Calculated properties

Calculations on MgIn2SnN4 (I-42m, #121) with r²SCAN yield a net magnetic moment μ of 0.00 μ_B/atom.

With r²SCAN, we obtain for Ni2Ir (Cmcm, #63) a net magnetic moment μ of 0.65 μ_B/atom.

With the study of a defect in DD-RSH-CAM (with r²SCAN+rVV10's lattice and size correction), we obtain for interstitial P in cristobalite-like GeSe2 (I-42d) a depth of the defect donor level below the conduction band edge (DD-RSH-CAM functional) of 1.68 eV, a defect acceptor level above the VBM (DD-RSH-CAM) of 1.32 eV and a min(ET − EV, EC − ET) for the deepest defect level in DD-RSH-CAM of 1.32 eV.

Calculations on H in an interstitial position in CaCu9Ga2 (I41/amd, #141) with r²SCAN yield a binding energy (BE) of one additional H atom of 0.08 eV, an effective volume of one added hydrogen atom of 2.1 Å3 and a net spin moment change of the simulation cell after inserting one hydrogen atom of 0.00 μB.

With r²SCAN+rVV10, we obtain for ordered ZnTe0.5S0.5 (P3m1, #156) an incompressibility of 62 GPa.

Calculations on yttrium monoxide (R-3m, #166) with r²SCAN yield a shear modulus of 52 GPa and an E of 136 GPa.

Calculations on rock-salt SrTe (Fm-3m) with derived from HSE06, and from the study of doping limits (r²SCAN+rVV10, against HSE06's band edges) yield a separation of the n-type and p-type Fermi-level pinning energies of 4.39 eV.

With the study of adsorption in HSE06 (starting from r²SCAN's structures), we obtain for the (131) NbGaGe surface (Cmcm, #63) an adsorption energy E_ads of N at the HSE06 level of -0.77 eV.